DFT results

With GGA-PBEsol, we obtain for the open step edge parallel to [11-2] between (111) terraces of aluminium (Fm-3m) (vicinal model: unreconstructed (354), single-height steps, terrace width = 11.4 Å) (remark: rough, as it depends on the slab's thickness; such dipoles came out smaller than the few measured ones) a step dipole moment per repeat unit (positive when it reduces the work function) of -0.104 D.
With r²SCAN+rVV10 on rescaled PBEsol geometries, we obtain for the close-packed ledge of type A, with a fourfold microfacet, on (111)-oriented surfaces of cobalt disilicide (structure: fluorite (C1), reconstruction: none, terrace termination: full Si-Co-Si layer, step height: one layer, vicinal surface: (223), terrace width: 15.2 Å, edge termination: third lowest in PBEsol energy at mid-range μ, least coordinated atom: Co (CN 4), Si deficiency relative to bulk and terraces: 1 per period) (remark: such dipoles came out smaller than the few measured ones) a step dipole moment per repeat unit (positive when it reduces the work function) of 0.715 D.
With LDA on rescaled PBEsol geometries, we obtain for the close-packed ledge of type A, with a fourfold microfacet, on (111)-oriented surfaces of elemental rhodium (Fm-3m) (vicinal model: unreconstructed (112), single-height steps, terrace width = 6.2 Å) (remark: such dipoles came out smaller than the few measured ones) a step dipole moment per repeat unit (positive when it reduces the work function) of 0.136 D.
With GGA-PBEsol, we obtain for the step along [010] on the (100) surface of Cu (Fm-3m) (unreconstructed, one layer high, from the vicinal (401) surface with terraces 7.1 Å wide) (remark: such dipoles came out smaller than the few measured ones) a step dipole moment per repeat unit (positive when it reduces the work function) of 0.106 D.
With r²SCAN+rVV10 on rescaled PBEsol geometries, we obtain for the A step, running along a close-packed direction and exposing a square microfacet, on N-terminated (111) terraces of titanium(III) nitride (Fm-3m) (stepped (335) surface, terraces 9.5 Å across, non-reconstructed one-layer step, edge termination of second-lowest PBEsol formation energy with chemical potentials halfway between their limits, most undercoordinated atom Ti (3 neighbors), depleted in N by 1.3 atoms per repeat length relative to bulk and terraces) (remark: run without spin, though a magnetic state lies lower; such dipoles came out smaller than the few measured ones) a step dipole moment per repeat unit (positive when it reduces the work function) of 2.067 D.
With GGA-PBEsol, we obtain for the B step (close-packed, with a triangular microfacet) on the (111) surface of Al3Sc (L12 structure, unreconstructed, one layer high, from the vicinal (221) surface with terraces 8.3 Å wide, lowest-energy edge termination in PBEsol at midway chemical potentials, whose least coordinated atom is Sc with 7 neighbours, with 0.33 more Sc atoms per period than the crystal and its terraces would have) (remark: such dipoles came out smaller than the few measured ones) a step dipole moment per repeat unit (positive when it reduces the work function) of 0.530 D.
Calculations on the step along [001] on the (110) surface of NiAl (Pm-3m) (unreconstructed, one layer high, from the vicinal (430) surface with terraces 14.2 Å wide, lowest-energy edge termination in PBEsol at midway chemical potentials, whose least coordinated atom is Al with 8 neighbours, with 0.5 more Al atoms per period than the crystal and its terraces would have) with GGA-PBEsol (remark: such dipoles came out smaller than the few measured ones) yield a step dipole moment per repeat unit (positive when it reduces the work function) of 0.266 D.